[HSE06 (partly with r2SCAN force constants) + T-matrix] wurtzite BeO [P63mc], interstitial As, charge +3 (remark: not checked against measurements; the defect's scattering is probably a little low; a charged defect's resonance can depend on the cell's size): lowest phonon resonance frequency (sharp or broad resonance) in the scattering phase shifts = 4.5 THz
[HISS] 3C-carborundum, B on the C site, overall spin moment 2 μB when the defect charge is +1, 1 μB when it is 0 (remark: such barriers missed their lab check, and real ones can be far lower): electron capture barrier from Marcus theory (initial charge state +1) = 2.15 eV, classical hole capture barrier at charge 0 from the configuration coordinate diagram = 0.00 eV, ΔE_b for h⁺ capture (Marcus), initial charge state 0 = 0.01 eV
[optB88-vdW//rev-vdW-DF2] reaction Al(N(CH3)2)3I* → Al(N(CH3)2)2I* + N(CH3)2* on Al/Cu-terminated η2-CuAl(001) (axes b < c < a) (remark: the same calculation in rev-vdW-DF2 missed its lab check; DFT didn't follow the whole path): activation barrier relative to the adsorbed reactant = 0.81 eV
[LAK on r2SCAN geometries] amorphous Ga-Zn mixed oxide with a molar Ga-to-Zn ratio of 2:1, Ga atom (bonded to 4 O; 3.22 Å from the defect) at an O vacancy (charge +2; the missing O was bonded to 2 Ga and 1 Zn; nearest metals Zn at 1.9 Å, Ga at 2.5 Å, Ga at 2.8 Å, Ga at 2.8 Å and Ga at 3.2 Å) (remark: such values missed their lab check; a learned potential made the glass): ⁷¹Ga quadrupole coupling C_Q (eQV_zz/h) = 14.8 MHz
[rev-vdW-DF2//r2SCAN+rVV10] chlorinated α-Al2O3(0001) bearing 5.1 nm⁻² terminal Cl and 5.1 nm⁻² bridging OH, reaction O-H* + InMe3 → O-InMe2* + CH4 (first ligand exchange), simulation box cross-sectional area: 1.37 nm2 (remark: not checked against measurements): reaction energy after byproduct desorption, relative to the separated reactants = -1.25 eV
[PBEsol ΔSCF on r2SCAN+rVV10 geometries] (0001)-oriented hexagonal La2O3 with a hydroxylated surface carrying 10.0 OH sites per nm², surface O atom (bonded to O and 5 La; 3.5 Å below the adsorbate-free surface's top heavy atom) beside reacted ClF3 (split into ClF2 (on La) and F (on La)), adsorbate coverage of 0.83 per nm² (remark: its lab check passed, but had no case like this; one of several forms of this termination; the surface is metastable, as it has a lower form; other products may be lower; a little less sure, as it converged slowly): O 1s binding energy (referenced to the vacuum level of the adsorbate-free surface, calibrated to one measured line) = 535.31 eV
[DFT-HSE06] bixbyite diindium trioxide, N on the O site, charge +2, spin 1/2, about C1 symmetry, nucleus: N with 1 O at 1.39 Å and 3 In at 2.29 to 2.32 Å, part of the defect and with the most spin: smallest-magnitude principal value of the ¹⁴N hyperfine tensor = -5.27 MHz, principal component of A(¹⁴N) with the second-largest magnitude = -8.71 MHz, principal ¹⁴N hyperfine coupling constant of largest magnitude = 93.5 MHz, part of the ¹⁴N hyperfine constant a_iso due to core-electron spin polarization = -33.8 MHz
[r2SCAN+rVV10] wurtzite AlN with In on 12.5% of the cation sites and Gd on 12.5% of the cation sites, stress-free, one quasi-random Al36In6Gd6N48 cell, uniform polarization reversal through the layered hexagonal structure (remark: this method missed its lab check; real films switch at far lower fields): intrinsic coercive field from max. dE/dP along the path, forward switching = 30.7 MV/cm, ideal coercive field from the steepest point of the switching energy profile, backward = 30.4 MV/cm
[DFT-HSE06] HfZrO4 [Pc], C on O's site next to Si on Hf's site, polar orthorhombic phase, Hf and Zr in alternate (001) planes, charge -1, spin 1/2, on the O site with 2 Hf and 2 Zr at a mean 2.19 Å, about C1 symmetry, nucleus: Zr with 6 O at 2.04 to 2.28 Å and 1 C at 2.33 Å, 2.33 Å from the atom with the most spin (remark: this charge is never the stable one; the isotropic part is numerically unsure by about 3 MHz; the isotropic part lacks core polarization): ⁹¹Zr principal hyperfine coupling constant of smallest magnitude = -20.2 MHz, ⁹¹Zr principal hyperfine coupling constant of intermediate magnitude = -24.1 MHz, zirconium-91 principal hyperfine coupling (largest in magnitude) = -42.7 MHz
[DD-r2SCAN] gallium mononitride, pair made of S on the N site and a Ga-site vacancy, overall spin moment 2 μB when the defect charge is 0, 1 μB when it is -1: ε(-/0) − E_v = 1.82 eV, E_c − ε(-/0) = 1.88 eV
[HSE06 on r2SCAN geometries] amorphous Ga-Zn oxide (Ga:Zn = 1:2), O atom (bonded to 1 Ga and 2 Zn; 3.19 Å from the defect) at an O vacancy holding one H (charge +1; as H on metal; the missing O was bonded to 1 Ga and 2 Zn; nearest metals Ga at 1.7 Å, Zn at 2.0 Å, Zn at 2.1 Å, Ga at 3.0 Å and Zn at 3.4 Å) (remark: such values missed their lab check; a learned potential made the glass): C_Q (e²qQ/h) of ¹⁷O = -3.74 MHz
[transition-state theory with Eckart tunneling on CCSD(T)//ωB97X-D3(BJ)] homogeneous gas reaction in which VOCl3 and SiH(CH3)3 swap ligands to yield VH(O)Cl2 and SiCl(CH3)3 (remark: not checked against measurements; its basis overbinds saddles with such heavy atoms, so the barrier is probably too low): log10 of the bimolecular rate constant in cm³/(molecule·s) at 100 °C (high-pressure limit) = -25.5, log10 of the bimolecular rate constant in cm³/(molecule·s) at 200 °C (high-pressure limit) = -23.3, log10 of the bimolecular rate constant in cm³/(molecule·s) at 300 °C (high-pressure limit) = -21.8, log10 of the bimolecular rate constant in cm³/(molecule·s) at 400 °C (high-pressure limit) = -20.7